DFT results

PBEsol run on cubic AlIr (Pm-3m, #221), substitutional cobalt impurity at the aluminum site (remark: not checked against measurements) finished: defect formation energy relative to the lowest-energy Co site at the Ir-rich limit where a native defect becomes spontaneous = 0.54 eV, defect formation energy relative to the lowest-energy Co site at the Al-rich limit where a native defect becomes spontaneous = 0.87 eV, formation energy relative to the most stable Co site, at the midpoint of the chemical potential range = 0.71 eV
RPBE run on tetragonal zirconium trialuminide (Al3Zr) (I4/mmm, #139), substitutional cobalt impurity at the zirconium site, tetragonal D0₂₃ phase, Pearson symbol tI16 (remark: not checked against measurements; it's magnetic in only some functionals) finished: defect formation energy relative to the lowest-energy Co site at the Al-rich limit where a native defect becomes spontaneous = 0.00 eV, defect formation energy relative to the lowest-energy Co site at the Zr-rich limit where a native defect becomes spontaneous = 2.33 eV, formation energy relative to the most stable Co site, at the midpoint of the chemical potential range = 0.70 eV
PBEsol run on tetragonal tungsten silicide (WSi2) (I4/mmm, #139), substitutional cobalt impurity at the silicon site (remark: not checked against measurements) finished: defect formation energy relative to the lowest-energy Co site at the W-rich limit where a native defect becomes spontaneous = 0.00 eV, defect formation energy relative to the lowest-energy Co site at the Si-rich limit where a native defect becomes spontaneous = 4.49 eV, formation energy relative to the most stable Co site, at the midpoint of the chemical potential range = 0.55 eV
RPBE run on orthorhombic titanium disilicide (TiSi2) (Fddd, #70), substitutional cobalt impurity at the titanium site, axes labelled so that c > b > a (remark: not checked against measurements) finished: defect formation energy relative to the lowest-energy Co site at the Ti-rich limit where a native defect becomes spontaneous = 1.14 eV, defect formation energy relative to the lowest-energy Co site at the Si-rich limit where a native defect becomes spontaneous = 0.00 eV, formation energy relative to the most stable Co site, at the midpoint of the chemical potential range = 0.00 eV
r2SCAN run on VSi2 (P6222), Co on V's site (remark: not checked against measurements) finished: defect formation energy relative to the lowest-energy Co site at the V-rich limit where a native defect becomes spontaneous = 1.24 eV, defect formation energy relative to the lowest-energy Co site at the Si-rich limit where a native defect becomes spontaneous = 0.00 eV, formation energy relative to the most stable Co site, at the midpoint of the chemical potential range = 0.00 eV
PBEsol run on tetragonal niobium trialuminide (Al3Nb) (I4/mmm, #139), substitutional cobalt impurity at the aluminum site, Al site (2b) in the TiAl3-type structure (remark: not checked against measurements) finished: defect formation energy relative to the lowest-energy Co site at the Al-rich limit where a native defect becomes spontaneous = 2.63 eV, defect formation energy relative to the lowest-energy Co site at the Nb-rich limit where a native defect becomes spontaneous = 0.28 eV, formation energy relative to the most stable Co site, at the midpoint of the chemical potential range = 0.58 eV
RPBE run on Ru2Al3 (I4/mmm), Co on Al's site, the 2a Al site (remark: not checked against measurements; it's magnetic in only some functionals) finished: defect formation energy relative to the lowest-energy Co site at the Ru-rich limit where a native defect becomes spontaneous = 0.24 eV, defect formation energy relative to the lowest-energy Co site at the Al-rich limit where a native defect becomes spontaneous = 2.85 eV, formation energy relative to the most stable Co site, at the midpoint of the chemical potential range = 1.11 eV
PBEsol run on trigonal Al3Ni2 (P-3m1, #164), substitutional cobalt impurity at the aluminum site, Wyckoff position 1a of Al (remark: not checked against measurements) finished: defect formation energy relative to the lowest-energy Co site at the Ni-rich limit where a native defect becomes spontaneous = 2.18 eV, defect formation energy relative to the lowest-energy Co site at the Al-rich limit where a native defect becomes spontaneous = 3.56 eV, formation energy relative to the most stable Co site, at the midpoint of the chemical potential range = 2.80 eV
PBEsol run on orthorhombic dinickel silicide (Ni2Si) (Pnma, #62), substitutional cobalt impurity at the silicon site (remark: not checked against measurements) finished: defect formation energy relative to the lowest-energy Co site at the Ni-rich limit where a native defect becomes spontaneous = 0.49 eV, defect formation energy relative to the lowest-energy Co site at the Si-rich limit where a native defect becomes spontaneous = 3.75 eV, formation energy relative to the most stable Co site, at the midpoint of the chemical potential range = 2.12 eV
RPBE run on NiSi2 (Fm-3m), Co on Si's site (remark: not checked against measurements; the real crystal may never be dilute in its defects; its electronic state is unsure) finished: defect formation energy relative to the lowest-energy Co site at the Ni-rich limit where a native defect becomes spontaneous = 1.09 eV, defect formation energy relative to the lowest-energy Co site at the Si-rich limit where a native defect becomes spontaneous = 3.06 eV, formation energy relative to the most stable Co site, at the midpoint of the chemical potential range = 2.07 eV
PBEsol run on cubic rhodium aluminide (RhAl) (Pm-3m, #221), substitutional cobalt impurity at the aluminum site (remark: not checked against measurements) finished: defect formation energy relative to the lowest-energy Co site at the Rh-rich limit where a native defect becomes spontaneous = 0.00 eV, defect formation energy relative to the lowest-energy Co site at the Al-rich limit where a native defect becomes spontaneous = 2.85 eV, formation energy relative to the most stable Co site, at the midpoint of the chemical potential range = 1.01 eV
PBEsol run on RuSi (Pm-3m), Co on Si's site (remark: not checked against measurements) finished: defect formation energy relative to the lowest-energy Co site at the Ru-rich limit where a native defect becomes spontaneous = 0.37 eV, defect formation energy relative to the lowest-energy Co site at the Si-rich limit where a native defect becomes spontaneous = 3.48 eV, formation energy relative to the most stable Co site, at the midpoint of the chemical potential range = 1.93 eV